{"compound": "FeCoPd", "space_group": "I4mm", "method": "EAM (force field)", "volume [Å³/atom]": 12.6}
{"compound": "FeCoSn2", "space_group": "P2/m", "method": "r²SCAN", "density of states within about 0.4 eV of the Fermi level [states/eV per atom]": 0.699, "spin polarisation near the Fermi level [%]": -32.60, "largest spin moment on one atom [μB]": 2.562}
{"compound": "Mo2TaN3 (molybdenum tantalum nitride)", "space_group": "#164", "system": "at 1.5 GPa", "method": "RPBE", "volume [Å³/atom]": 10.5}
{"compound": "low clinoenstatite MgSiO3", "system": "+1.2% uniaxial strain along [100]", "method": "PET-OMat-S (machine-learned potential)", "energy relative to the unstrained cell [meV/atom]": 0.840, "uniaxial stress, positive in tension [GPa]": 2.110}
{"compound": "TaSi7C8", "space_group": "#160", "system": "+2.4% uniaxial strain along [0001]", "method": "GGA-PBE", "energy relative to the unstrained cell [meV/atom]": 9.024, "uniaxial stress, positive in tension [GPa]": 10.94}
{"compound": "intermetallic NiCoAl2", "space_group": "#123", "method": "GGA-PBEsol", "density [g/cm³]": 6.196, "mean distance to the nearest neighbour [Å]": 2.457, "lattice constant a [Å]": 2.822, "lattice constant c [Å]": 5.776, "mean distance from the Ni site to its 8 nearest neighbours [Å]": 2.476}
{"compound": "ordered Ta0.25Nb0.75N", "space_group": "#5", "system": "C2 order with 50% unlike pairs", "method": "GGA-PBEsol", "volume [Å³/atom]": 10.6}
{"compound": "Hf2Si2PI", "space_group": "#99", "method": "r2SCAN+SOC", "remark": "doubtful", "density of states within about 0.2 eV of the Fermi level [states/eV per atom]": 0.183}